Simulation summary

Rb3LiBr4 in R-3c, element: Li, hole: whole; r²SCAN, with a whole hole; energy of the first inflection in the lithium K-edge XANES in the full core-hole (FCH) approximation 58.40 eV; full-core-hole first-peak position in Li 1s XAS 58.80 eV; absorption cross-section at the first Li K-edge peak with a full core hole 11.430 Mb; position of the most intense feature in the lithium K-edge spectrum calculated with a full 1s hole 58.80 eV